[N12] Sr8Sb5Te in #82, Ge_Sb (site 1 of 2), 1/10 substitution: substitutional energy = 1.64 eV
[DFT-PBEsol] pyrite-type SnO2 in Pa-3, Zn substituting for Sn, 1 in 16: substitutional energy = 4.68 eV
[MACE-MPA-0 (machine-learned potential)] Ba3ScZr2O9 in #164, Ca_Ba (site 2 of 2), 1/6 substitution: substitutional energy = 0.28 eV
[hybrid DFT (HSE06)] Sr4PSe2 in #63, As_P, 1/6 substitution: substitutional energy = -0.32 eV
[MACE-MPA-0 (machine-learned potential)] In3Ga2N5 in #119, P_N (next to 4 Ga), 1/25 substitution: substitutional energy = 1.14 eV
[hybrid DFT (HSE06)] Sn5TeSe5 in #2, S_Se (site 1 of 3), 1/15 substitution: substitutional energy = -0.12 eV
[DFT (LDA)] Ti5In11 in P4mm, Hg substituting for In (site 1 of 7), 1 in 22 (remark: doubtful: it includes the strain energy of another functional's geometry): substitutional energy = 0.05 eV
[r²SCAN+rVV10] MoMnFeAl in P4mm, Ti substituting for Mn, 1 in 8: substitutional energy = 0.79 eV